NH2-functionalized α-cristobalite SiO2(101) (4.9 groups/nm²), Al atom (in AlCl2; bonded to 2 Cl, and to 2 N of the surface) of the adsorbed product of the step N-H* + AlCl3 → N-AlCl2* + HCl, coverage 0.61 × 10¹⁴ cm⁻²; r2SCAN+rVV10 (remark: one of several forms of this termination; the surface is metastable, as it has a lower form; the product may have lower forms); aluminum–chlorine bond length 2.14 Å; minimum Al–N bond distance to the substrate 1.81 Å; maximum bond length r_max(Al–N_surf) 1.99 Å; perpendicular height above the outermost heavy atom of the adsorbate-free substrate 0.8 Å